Calculations on Si-site As in Si2 V2 W1 [P4/mbm] (sublattice concentration 1/12) with HSE06 yield a density of electronic states g(E) within roughly 0.4 eV on either side of the Fermi level of 0.478 states/eV per atom.

Calculations on wurtzite-stannite Cu$_2$MnSiS$_4$ with r2SCAN yield a computed largest energy gap near the Fermi level of 1.236 eV and a computed energy gap between occupied and unoccupied states of 1.236 eV.

Calculations on the Mn4 Nb5 W1(101) surface [P4/mmm] (thickness t = 6.0 Å) with PBEsol yield a computed energy gap of 0.0 eV.

With HSE06, we obtain for Ag1 F6 Hf1 K1 [P312] a computed largest energy gap near the Fermi level of 5.341 eV and a computed energy gap between occupied and unoccupied states of 5.341 eV.

With r2SCAN, we obtain for Y2Ag2TeS3 [Cm] an orientationally averaged effective hole mass (harmonic average) of 0.515 m_0, an arithmetic mean of the Voigt and Reuss shear moduli of 28.55 GPa, a Young's modulus E in the Hill approximation of 74.73 GPa, a formation energy referenced to the P$\bar{4}$21m phases of YAgS$_2$ and YAgTe$_2$ of 25.43 meV per atom, a Hill-averaged Poisson ratio of 0.309 and a longitudinal sound velocity v$_l$ (polycrystalline) of 4.369 km/s.

With r2SCAN, we obtain for a neutral B interstitial in Nb2GaN [P63/mmc] (32-atom cell) (remark: doubtful: it relaxed to a cell whose proportions differ from the given one's by over 8%) a density of electronic states g(E) within roughly 0.4 eV on either side of the Fermi level of 0.440 states/eV per atom.

With PBEsol, we obtain for vanadium-site Ti in Ag2 As1 O6 V1 [P$\bar{1}$] (sublattice concentration 1/4) a substitution energy of -0.5 eV.

Calculations on S-site P (site 2 of 3) in Ge2 S3 Se1 [Cm] (P doping level: 16.7%) with optB88-vdW yield a total spin magnetic moment of the cell of 1 μ_B and a maximum local spin moment of 0.303 μ_B.